Computed values

* gallium(III) nitride, B–Ca defect pair (B_Ga–Ca_Ga), charge 0, spin 1/2, about Cs symmetry, nucleus: Ca with 4 N at 2.22 to 2.29 Å, part of the defect, 3.14 Å from the atom with the most spin: r²SCAN on HSE06 geometries (remark: the isotropic part lacks core polarization) isotropic ⁴³Ca hyperfine coupling a -0.12 MHz, axial ⁴³Ca hyperfine coupling b (A∥ = a + 2b) -0.22 MHz
* substitutional La on the Ti site in amorphous TiSi, mean over sites: RPBE on r²SCAN geometries (remark: not checked against measurements; a learned potential made the glass) substitution energy (against bulk La and bulk Ti) 1.37 eV
* aqueous complexation reaction [Pt(C₂H₃N₃)(H₂O)₃]2+ + C₂H₃N₃ = [Pt(C₂H₃N₃)₂(H₂O)₂]2+ + H₂O, ligand, in any protonation state: 1,2,4-triazole: DLPNO-CCSD(T)/CBS//B3LYP-D4 plus ωB97M-V/SMD solvation with no outer waters (remark: the same calculation in ωB97M-V/SMD missed its lab check; the method's mean absolute error on like measurements is 9.5 log units) log10 of the binding constant at 25 °C 12.6
* bare C54-TiSi2(001), surface Ti atom (bonded to 8 Si, and to N of the adsorbate; 0.2 Å above the adsorbate-free surface's top heavy atom; one of 2 alike) beside intact adsorbed ZrCp(NMe2)3, coverage 0.64 per nm²: RPBE ΔSCF on r²SCAN+rVV10 geometries (remark: its lab check passed, but had no case like this; the thin slab distorts; the surface is metastable, as it has a lower form; at best metastable, as a reacted form is lower) core-level Ti 2p3/2 binding-energy shift (relative to the substrate's own line) 0.72 eV
* elemental silicon, Ga–Mn defect pair (Ga_Si–Mnᵢ), charge 0, spin 2, about Cs symmetry, nucleus: Si with 4 Si at 2.36 to 2.42 Å and 1 Mn at 2.74 Å, 2.74 Å from the atom with the most spin: HSE06 hybrid DFT (remark: the isotropic part lacks core polarization) isotropic ²⁹Si hyperfine coupling a -4.39 MHz, axial ²⁹Si hyperfine coupling b (A∥ = a + 2b) -1.46 MHz
* amorphous Ga-Zn mixed oxide with a molar Ga-to-Zn ratio of 2:1, O atom (neighbours Ga at 1.89 Å (which has 4 O), Ga at 1.95 Å (5 O), Ga at 1.98 Å (5 O); 3.2 Å from the defect) at an O vacancy holding one H (charge 0; as H on metal; the missing O was bonded to 2 Ga and 1 Zn; nearest metals Zn at 1.7 Å, Ga at 1.8 Å, Ga at 2.2 Å, Zn at 3.8 Å and Zn at 3.8 Å): LAK on r²SCAN geometries (remark: a learned potential made the glass; the structure isn't a minimum in HSE06; it may ionize in a larger cell; this form is never the stable one in HSE06) net s spin on the atom (in its PAW sphere) 0.009 electrons, net p spin on the atom (in its PAW sphere) 0.058 electrons
* nickel monoaluminide (Pm3̄m), Cu randomly substituted for Ni, 11.8 per 100 lattice sites, or 24% of the Ni sites, atoms at rest, averaged over directions: PBEsol + Kubo-Greenwood residual resistivity 6.3 μΩ cm, residual resistivity per defect concentration 0.53 μΩ cm per % of sites
* a Ga vacancy near the interface of pseudomorphic Al0.5Ga0.5N on GaN(0001), 1.6 Å into the GaN from interface 2, the N face, (000-1), of GaN against Al0.5Ga0.5N, at a site bonded to 4 N: TASK (remark: one site in one model; the defect moves or rebonds away from this site; not converged with the cell's size; a broken-symmetry spin state; the same calculation in HSE06 missed its lab check) effective correlation energy U (charge +2) -0.64 eV
* aluminium arsenide, C–H defect pair (C_As–Hᵢ), charge 0, atom: C with 1 H at 1.13 Å and 3 Al at 2.02 Å, part of the defect: PBEsol ΔSCF on r²SCAN geometries (remark: such values missed their lab check; one k-point can split like atoms by about 0.3 eV) core-level C 1s binding-energy shift (relative to C on As's site at charge -1) 0.59 eV
* N2 adsorbed on Rh(100): detailed balance with unit sticking on optB88-vdW//rev-vdW-DF2 (remark: the same calculation in rev-vdW-DF2 missed its lab check on binding energies) log10 of the desorption rate constant in s⁻¹ (200 °C) 10.1, log10 of the desorption rate constant in s⁻¹ (300 °C) 11.2, log10 of the desorption rate constant in s⁻¹ (400 °C) 12.0
* protonolysis reaction Sc(NH₂)Br₂(g) + NH₃(g) → Sc(NH₂)₂Br(g) + HBr(g): collision-limit rate theory on r²SCAN-D4//ωB97X-D3(BJ) (remark: the same calculation in ωB97M-V missed its lab check on rates; no saddle was found, and the real rate may be far lower; the pair may be trapped as a complex) log10 of an upper bound on the rate constant in cm³ molecule⁻¹ s⁻¹ (100 °C, high-pressure limit) -24.8, log10 of an upper bound on the rate constant in cm³ molecule⁻¹ s⁻¹ (200 °C, high-pressure limit) -21.4, log10 of an upper bound on the rate constant in cm³ molecule⁻¹ s⁻¹ (300 °C, high-pressure limit) -19.2, log10 of an upper bound on the rate constant in cm³ molecule⁻¹ s⁻¹ (400 °C, high-pressure limit) -17.6
* MgO (Fm-3m), F on O's site next to Sc on Mg's site, charge +1, spin 1/2, about C2v symmetry, nucleus: O with 6 Mg at 2.09 to 2.10 Å, 4.7 Å from the atom with the most spin, mean of 2 alike: r²SCAN on HSE06 geometries quadrupole coupling eQVzz/h of ¹⁷O 0.16 MHz, net spin on the atom (in its Voronoi cell) 0.001 electrons